Computed values

According to HSE06 (relaxed in HSE06), a single N-for-O substitution in an amorphous InGaZnO4 model obtained by cooling at 270 K ps⁻¹ (at an O site originally bonded to Ga at 1.87 Å, Zn at 2.03 Å, Zn at 2.05 Å, In at 2.26 Å) (remark: a learned potential made the glass; not checked against measurements, and a related check on crystals missed; one site in one model) has a (1+/0) thermodynamic transition level below the conduction band edge of 0.62 eV, a (0/1-) thermodynamic transition level below the conduction band edge of 1.62 eV, a (1+/1-) thermodynamic transition level above the valence band edge of 1.43 eV, a (1+/0) thermodynamic transition level above the valence band edge of 1.93 eV and a (0/1-) thermodynamic transition level above the valence band edge of 0.93 eV.